{"formula": "aluminum indium gallium arsenide AlInGa₄As₆", "sg": "Cm, No. 8", "xc": "DFT-r2SCAN", "hole mass (harmonic mean over directions) [m_e]": 0.136, "energy of mixing from InGa2As3 and AlGa2As3 in the Imm2 structure [meV/atom]": 3.204}
{"formula": "gallium aluminum phosphide Ga₂AlP₃", "sg": "I-4m2, No. 119", "case": "(100) slab, 5.8-Å-thick slab", "xc": "PBE+D3", "remark": "doubtful: it includes the strain energy of another functional's geometry", "surface energy [J/m2]": 1.07}